At the r2SCAN, Reuss's bound at 300 K level, HgZnSeS (space group R3m) shows a B<sub>R</sub> (300 K, r2SCAN) of 59.8 GPa. At the r2SCAN, Reuss's bound at 300 K level, AgCu<sub>3</sub> (space group P4/nmm) shows a B<sub>R</sub> (300 K, r2SCAN) of 128.0 GPa. At the r2SCAN, Reuss's bound at 300 K level, DyTaN2 (space group #62) shows a B<sub>R</sub> (300 K, r2SCAN) of 226.6 GPa. At the r2SCAN, Reuss's bound at 300 K level, Nb2Rh (space group P42/mnm) shows a B<sub>R</sub> (300 K, r2SCAN) of 214.6 GPa.